Calculated properties

amorphous In-Ga oxide (In:Ga = 1:5), O atom (bonded to 1 In and 3 Ga; 3.84 Å from the defect) at an O vacancy (charge +2; the missing O was bonded to 3 Ga; nearest metals Ga at 2.1 Å, Ga at 2.5 Å, Ga at 2.8 Å, Ga at 3.1 Å and Ga at 3.2 Å) by r2SCAN meta-GGA (remark: not checked against measurements; a learned potential made the glass; without the cell's charged background, about 0.2 eV higher per unit of positive charge; with the core hole its sign may differ) => initial-state O 1s binding-energy shift (relative to its element's mean in the defect-free film) -0.21 eV, initial-state O 1s binding-energy shift (relative to the same atom without the defect) 0.14 eV
reaction SiI3N(C(CH3)(NCH3))(CH3)* ⟶ SiI2N(C(CH3)(NCH3))(CH3)* + I* on a NiSi(010) slab terminated by Ni and Si (cell axes ordered b < a < c) by r2SCAN+rVV10//rev-vdW-DF2 (remark: the same calculation in rev-vdW-DF2 missed its lab check; a lower, chelated state may have been missed) => activation barrier from the adsorbed reactant 0.28 eV
GaN, Li_Ga–P_N pair, in its lowest form at each charge by DD-r2SCAN (remark: not checked against measurements) => relaxation volume (charge -1, Fermi level at the valence band top) 11.8 Å³, relaxation volume (charge -1, Fermi level at the conduction band bottom) 5.7 Å³, slope of the formation energy with tensile biaxial strain in the (001) plane (charge -1, Fermi level at the valence band top) -311 meV/%, slope of the formation energy with tensile strain under uniaxial stress along [100] (charge -1, Fermi level at the valence band top) -105 meV/%
interstitial H near the Al2O3/As-terminated GaAs(001) interface, 2.4 Å into the GaAs from interface 2, the lower As-terminated (001) face of GaAs against Al2O3, bonded to 1 As at charge +1, bonded to 1 Ga at charge -1 by HSE06 hybrid DFT (remark: one site in one model; its depth differs with its charge) => net spin moment (charge state -1) 0.00 μB, length of the H atom's shortest bond, to Ga (charge state -1) 1.620 Å, intrinsic atomic orbital (IAO) charge of the H atom (charge state -1) -0.16 e
additional potassium atom in the amorphous TiN matrix, relaxed from the largest voids, mean over sites by RPBE on r2SCAN geometries (remark: the same calculation in r2SCAN missed its lab check; a learned potential made the glass; the glass settled further at some sites; single hops understate the barrier to diffusion) => barrier of the easiest single hop 2.22 eV
α-cristobalite SiO2(101) slab with 4.9 single Si–OH groups per square nanometer of surface, reaction O-W(NtBu)2(NMe2)* → O-WH(NtBu)2* + MeN=CH2 (β-hydride elimination; following O-H* + W(NtBu)2(NMe2)2 → O-W(NtBu)2(NMe2)* + HNMe2; the grafted W is bonded to one O of the surface), 1.63 nm² cell by transition-state theory on r2SCAN+rVV10 (remark: not checked against measurements) => log10 of the rate constant of crossing the barrier in s⁻¹ (100 °C) -17.2, log10 of the rate constant of crossing the barrier in s⁻¹ (200 °C) -10.9, log10 of the rate constant of crossing the barrier in s⁻¹ (300 °C) -6.8, log10 of the rate constant of crossing the barrier in s⁻¹ (400 °C) -3.9
CH3CH2OH(ads) → CH2CH2OH(ads) + H(ads) on Ru(0001) at a C2H5 precoverage of 4.9 nm⁻², 1.02 nm² cell by rev-vdW-DF2 (remark: not checked against measurements; the layer has a lower arrangement that the search missed; the search may have missed a lower arrangement of the layer) => reaction energy (each species adsorbed separately) 0.17 eV
β-Si3N4, Bi_Si defect, charge -2, spin 1/2, about Cs symmetry, nucleus: N with 2 Si at 1.67 Å and 1 Bi at 2.17 Å, 2.17 Å from the atom with the most spin by HSE06 hybrid DFT => isotropic ¹⁴N hyperfine coupling a -1.30 MHz, axial ¹⁴N hyperfine coupling b (A∥ = a + 2b) 1.19 MHz, quadrupole coupling eQVzz/h of ¹⁴N -1.51 MHz, field-gradient asymmetry η 0.00, net spin on the atom (in its Voronoi cell) 0.015 electrons
the reaction PtCl2(CO)2* → PtCl2(CO)* + CO* on Si-terminated PtSi(011) (axes b < a < c) precovered with 17.7 Pt per nm², 1.58 nm² cell by r2SCAN+rVV10//rev-vdW-DF2 (remark: the same calculation in rev-vdW-DF2 missed its lab check on clean surfaces' barriers; the surface itself rearranges; the clean surface's value is doubtful) => energy of the transition state less that on the clean surface, both relative to the gas -0.97 eV
interstitial O near the a-Al2O3/a-In3GaZn2O8 interface, 2.3 Å into the amorphous Al2O3 from interface 1, bonded to 2 O at charge +2, bonded to 1 Al + 1 In + 1 Zn at charge -2, Fermi level at the VBM of amorphous In3GaZn2O8, against O2 molecules by HISS (remark: one site in one model; the defect moves or rebonds away from this site; not checked against measurements) => formation energy (charge 0) 1.40 eV
sinoite (Si2N2O), Sb_Si defect, net spin 1 μB at charge -2 and 0 μB at charge -3, in a metastable form at charge -2 by HISS (remark: one charge is never the lowest (negative U); the same atoms are lower as another defect; this method missed its lab check) => transition level above valence band (-2/-3) 5.81 eV, transition level below conduction band (-2/-3) 1.62 eV
a-As2Se3, one CO molecule, at one cell's bottleneck, centred 1.31 Å from the nearest atom of the undisturbed glass, closest contact O to As 2.96 Å by r2SCAN+rVV10 (remark: not checked against measurements; a learned potential made the glass; a lower path may be missing) => barrier to permeation (highest point of the easiest path through the glass, relative to the free gas) 0.84 eV, barrier to diffusion (highest point of the easiest path through the glass, relative to the lowest site) 0.95 eV, zero-point correction to the barrier to permeation 0.04 eV
clean Ag(100) surface after uptake of 18.1 F atoms/nm², removal of one surface atom as Ag(g), 1.33 nm² cell by r2SCAN+rVV10 (remark: not checked against measurements; a rebuilt layer, which a real surface needn't reach; an upper bound) => removal energy (at the easiest site found, with any ligands taken from the surface) 3.83 eV
amorphous Ga-Zn mixed oxide with a molar Ga-to-Zn ratio of 1:2, Zn atom (bonded to 3 O; to 4 O without the defect; 1.74 Å from the defect) at an O vacancy (charge 0; the missing O was bonded to 1 Ga and 2 Zn; nearest metals Zn at 1.3 Å, Ga at 1.6 Å, Zn at 1.7 Å, Zn at 3.4 Å and Ga at 3.5 Å) by HSE06 on r2SCAN geometries (remark: such values missed their lab check; a learned potential made the glass) => quadrupole coupling C_Q of ⁶⁷Zn -9.5 MHz
initially bare α-Al2O3(1-102), after replacing 6.6 O per nm² by S, reaction O(surface) + H2S(g) → S(surface) + H2O(g), 1.22 nm² cell by RPA@PBEsol//r2SCAN+rVV10 (remark: not checked against measurements; a rebuilt layer, which a real surface needn't reach) => mean reaction energy (from zero up to this coverage) 0.79 eV
amorphous In-Zn mixed oxide with a molar In-to-Zn ratio of 1:2, O atom (bonded to 2 In and 2 Zn; 3.31 Å from the defect) at an O vacancy (charge 0; the missing O was bonded to 2 In and 1 Zn; nearest metals In at 1.6 Å, Zn at 1.6 Å, In at 2.1 Å, Zn at 2.9 Å and Zn at 3.2 Å) by r2SCAN meta-GGA (remark: such values missed their lab check; a learned potential made the glass; the sign means little, as η is near 1) => quadrupole coupling C_Q of ¹⁷O -2.48 MHz, field-gradient asymmetry η 1
bond scission step HCN* → CH* + N* on the Al/Co-terminated (110) facet of CoAl decorated with Al adatoms at 14.3 nm⁻², 0.91 nm² cell by harmonic transition-state theory on optB88-vdW//rev-vdW-DF2 (remark: the same calculation in rev-vdW-DF2 missed its lab check on clean surfaces' barriers; the surface itself rearranges) => log10 of the backward rate constant in s⁻¹ (300 °C, per site at unit coverages) -10.0
ZrHfO4 (space group P-1, No. 2), K_Zr defect, an ordered alloy by r2SCAN with HSE06 band edges + a polaron self-interaction correction (remark: a charge may not be stable; the host's gap may be too narrow; the carriers probably lie mostly on the host's atoms) => transition level above valence band (-2/-3) 1.82 eV, transition level below conduction band (-2/-3) 3.56 eV
a single Mn adatom on Ta(110) under 1.5% of biaxial compression by DFT (PBEsol) (remark: the same calculation in r2SCAN+rVV10 missed its lab check on metal adatoms) => adsorption energy from the free atom (negative if bound) -3.824 eV
Si dangling bond (backed by two O and one Si) with Al in place of the Si near the interface of SiO2 on Si(001) (model 2), 0.9 Å into the amorphous SiO2 from interface 1 by TASK (remark: one site in one model; shallow levels aren't counted; the defect moves or rebonds away from this site; the carrier is trapped on other atoms nearby) => stable charge with the Fermi level at the VBM of Si 0.00 e, stable charge with the Fermi level at the CBM of Si -1 e
zinc-blende BP (space group F-43m), Er on B's site by HSE06 hybrid DFT (remark: not converged with the cell's size) => emission width at 300 K (electron capture at charge +1) 0.23 eV
SiMe3(NMe2) adsorbed on bare amorphous HfO2, coverage 0.84 per nm², intact by HSE06-D3//r2SCAN+rVV10 (remark: not checked against measurements; one small patch, and a learned potential made the glass) => adsorption energy (negative if bound) -1.94 eV
pristine W(110) surface, reaction F* + SiMe3* → SiMe3F (ligand's removal by a reducing agent's fragment; following SiMe3F → SiMe3* + F*; the grafted Si is bonded to three W of the surface), 1.13 nm² cell by RPBE//r2SCAN+rVV10 (remark: not checked against measurements) => activation barrier 0.79 eV
amorphous In-Ga-Zn-O (In:Ga:Zn = 3:1:1), O atom (bonded to 2 In and 1 Zn; 3.13 Å from the defect) at interstitial H (charge -1; as H on metal; nearest metals In at 1.9 Å, In at 1.9 Å, Ga at 3.2 Å, Ga at 3.3 Å and Ga at 3.3 Å) by r2SCAN meta-GGA (remark: such values missed their lab check; a learned potential made the glass; usually not the lowest form at this charge) => quadrupole coupling C_Q of ¹⁷O 4.96 MHz, field-gradient asymmetry η 0.76